Simulation summary

α-cristobalite SiO2(101) with a single-silanol density of 4.9 nm⁻², band of the rock of CH3 bonded to Si (mixed with the antisymmetric Si-C stretch of CH3 bonded to Si; motion of the slab's own bonds; the 3rd highest in wavenumber of 3 such; 2 modes per cell) at the reacting site before the step O-SiMe3* + SiH2Cl2 → O-SiH2Cl* + SiMe3Cl (earlier: SiMe3(NMe2) binds at O-H and loses NMe2 as HNMe2), 1.6 nm² cell; PBEsol (remark: such values missed their lab check in r2SCAN+rVV10; less sure, as it couples to atoms that were held); harmonic vibrational frequency (intensity-weighted average): 641 1/cm
amorphous InGaZnO4 surface model (OH coverage = 6.9 nm⁻²), band of the bend of OH bonded to two Zn (one mode per cell) at the reacting site after the step O-H* + WF6 → O-WF5* + HF, 1.2 nm² cell; rev-vdW-DF2 (remark: such values missed their lab check in r2SCAN+rVV10; one small patch, and a learned potential made the glass; the product may have lower forms); wave number (harmonic): 890 1/cm